CuF6Pb (P3, no. 143); DFT-r2SCAN; formation energy from the elements: -1.96 eV per atom
Co8Fe4GeSi3 (Pm-3m, no. 221); SevenNet-0 (machine-learned potential); formation energy from the elements: -0.36 eV per atom
Sn4SSeTe2 (C2/m); DFT-r2SCAN; formation energy from the elements: -0.32 eV per atom
GeSe2 (germanium diselenide) (P41212, no. 92); r2SCAN-L; formation energy from the elements: -0.22 eV per atom; vs measured: GeSe2 (phase not stated): formation enthalpy -90 kJ/mol (298 K)
AlAsHNa (P63mc, no. 186); RPA@r2SCAN (remark: doubtful: it includes the strain energy of another functional's geometry); formation energy from the elements: -0.58 eV per atom
Al3Si2Y2 (C2/m, no. 12); DFT-r2SCAN; formation energy from the elements: -0.59 eV per atom
AgSSbSe (R3m, no. 160); DFT-r2SCAN; formation energy from the elements: -0.21 eV per atom
MgHfPb2O6 (F-43m); DFT-r2SCAN; formation energy from the elements: -1.92 eV per atom
Ba2CdO6U (Fm-3m, no. 225); SCAN+rVV10; formation energy from the elements: -3.04 eV per atom
MgAgScSe3 (Cm); mBEEF; formation energy from the elements: -1.18 eV per atom
Pt2Se10Sn2Ti (C2/m, no. 12); DFT (LDA) (remark: doubtful: it includes the strain energy of another functional's geometry); formation energy from the elements: -0.50 eV per atom
Sn7Si2C (R3m); DFT-HSE06 (remark: doubtful: it includes the strain energy of another functional's geometry); formation energy from the elements: 0.61 eV per atom